gaseous HfI2, name: hafnium diiodide / ωB97M-V//ωB97X-D3(BJ) / hafnium 5d content of the orbital containing the added electron in the relaxed negative ion 89 % / hafnium 6s content of the orbital containing the added electron in the relaxed negative ion 5 % / proportion of the additional electron's orbital in the relaxed negative ion not described by the free atoms' occupied shells 6 % / root-mean-square (RMS) radius of the orbital occupied by the extra electron in the geometry-optimized anion 1.6 angstrom
the reaction Ir(cod)(Cp)* + O* → Ir(cod)* + cyclo[CH(O)CHCHCHCH]* on Ir(111), cod: 1,5-cyclooctadiene / rev-vdW-DF2 (remark: this method puts whole depositions too far uphill) / reaction energy E_rxn, non-interacting separate adsorbates -2.46 eV
elementary step SiClCH3* + * → SiCH3* + Cl* on Cu(111) / rev-vdW-DF2 (remark: this method missed its lab check) / transition-state energy relative to the adsorbed reactant 0.29 eV
monoclinic zirconium oxide, Re_{Zr} center, M_tot = 0 μ_B at q = -3, M_tot = 1 μ_B at q = -4, metastable state at q = -3 / DFT (r2SCAN) (remark: one charge is never the lowest (negative U); a lower electronic state was found; the host also self-traps holes; such energies were too low in their lab check) / vertical PL energy, valence band hole captured by the defect at q = -4 2.43 eV